{"compound": "FeAgSe₂", "space_group": "Pna2₁", "method": "r2SCAN+rVV10", "energy gain of the most stable altermagnetic configuration over the lowest non-altermagnetic one [meV per magnetic atom]": 85.9, "avg. altermagnetic splitting ΔE_avg [eV]": 0.015, "maximum altermagnetic splitting ΔE_max [eV]": 0.15}
{"compound": "Mn₂LiRbP₂", "space_group": "P4mm", "method": "r2SCAN+rVV10", "energy gain of the most stable altermagnetic configuration over the lowest non-altermagnetic one [meV per magnetic atom]": 0.7, "avg. altermagnetic splitting ΔE_avg [eV]": 0.087, "maximum altermagnetic splitting ΔE_max [eV]": 0.31}
{"compound": "Cu2OCl2", "space_group": "Fddd", "method": "r²SCAN", "energy gain of the most stable altermagnetic configuration over the lowest non-altermagnetic one [meV per magnetic atom]": -1.5}
{"compound": "NiFeO₅As", "space_group": "C2/c", "method": "PBE+U", "energy gain of the most stable altermagnetic configuration over the lowest non-altermagnetic one [meV per magnetic atom]": 7.4, "avg. altermagnetic splitting ΔE_avg [eV]": 0.084, "maximum altermagnetic splitting ΔE_max [eV]": 0.42}
{"compound": "NiCoOCN₂", "space_group": "Pmn2₁", "method": "r²SCAN", "energy gain of the most stable altermagnetic configuration over the lowest non-altermagnetic one [meV per magnetic atom]": 53.9, "avg. altermagnetic splitting ΔE_avg [eV]": 0.029, "maximum altermagnetic splitting ΔE_max [eV]": 0.22}
{"compound": "FeLa₂As₄", "space_group": "Fmm2", "method": "r²SCAN", "energy gain of the most stable altermagnetic configuration over the lowest non-altermagnetic one [meV per magnetic atom]": 3.5, "avg. altermagnetic splitting ΔE_avg [eV]": 0.032, "maximum altermagnetic splitting ΔE_max [eV]": 0.20, "current spin polarization P (maximized over direction) [%]": 1}
{"compound": "beta-manganese dioxide", "method": "PBE+U", "energy gain of the most stable altermagnetic configuration over the lowest non-altermagnetic one [meV per magnetic atom]": 4.3, "avg. altermagnetic splitting ΔE_avg [eV]": 0.077, "maximum altermagnetic splitting ΔE_max [eV]": 0.63}
{"compound": "rhombohedral iron(III) fluoride", "space_group": "R3̄c", "method": "r2SCAN+U", "energy gain of the most stable altermagnetic configuration over the lowest non-altermagnetic one [meV per magnetic atom]": 41.3}
{"compound": "MnBO₃", "space_group": "Pnma", "method": "PBEsol", "energy gain of the most stable altermagnetic configuration over the lowest non-altermagnetic one [meV per magnetic atom]": 1.6, "avg. altermagnetic splitting ΔE_avg [eV]": 0.080, "maximum altermagnetic splitting ΔE_max [eV]": 0.41, "current spin polarization P (maximized over direction) [%]": 58}
{"compound": "CoO (cobalt(II) oxide)", "space_group": "P6₃/mmc", "method": "r2SCAN+U", "energy gain of the most stable altermagnetic configuration over the lowest non-altermagnetic one [meV per magnetic atom]": 11.1}
{"compound": "EuNaAsS₄", "space_group": "Ama2", "method": "r²SCAN", "energy gain of the most stable altermagnetic configuration over the lowest non-altermagnetic one [meV per magnetic atom]": -0.9, "avg. altermagnetic splitting ΔE_avg [eV]": 0.000, "maximum altermagnetic splitting ΔE_max [eV]": 0.00, "current spin polarization P (maximized over direction) [%]": 0.0}
{"compound": "MnSnF4", "space_group": "Cc", "method": "r²SCAN", "energy gain of the most stable altermagnetic configuration over the lowest non-altermagnetic one [meV per magnetic atom]": 1.8, "avg. altermagnetic splitting ΔE_avg [eV]": 0.024, "maximum altermagnetic splitting ΔE_max [eV]": 0.14}
{"compound": "Ga₂CoMn₅", "space_group": "Pmn2₁", "method": "r²SCAN", "energy gain of the most stable altermagnetic configuration over the lowest non-altermagnetic one [meV per magnetic atom]": 44.9, "avg. altermagnetic splitting ΔE_avg [eV]": 0.036, "maximum altermagnetic splitting ΔE_max [eV]": 0.23, "current spin polarization P (maximized over direction) [%]": 56}
{"compound": "α-ferric oxide", "method": "r2SCAN+U", "energy gain of the most stable altermagnetic configuration over the lowest non-altermagnetic one [meV per magnetic atom]": 82.8}
{"compound": "Cr₂CsOS₂", "space_group": "Pmma", "method": "r²SCAN", "energy gain of the most stable altermagnetic configuration over the lowest non-altermagnetic one [meV per magnetic atom]": 1.6, "avg. altermagnetic splitting ΔE_avg [eV]": 0.051, "maximum altermagnetic splitting ΔE_max [eV]": 0.25, "current spin polarization P (maximized over direction) [%]": 30}
{"compound": "FeTcMoB₂", "space_group": "Cmmm", "method": "r²SCAN", "energy gain of the most stable altermagnetic configuration over the lowest non-altermagnetic one [meV per magnetic atom]": 64.3, "avg. altermagnetic splitting ΔE_avg [eV]": 0.088, "maximum altermagnetic splitting ΔE_max [eV]": 0.67, "current spin polarization P (maximized over direction) [%]": 7}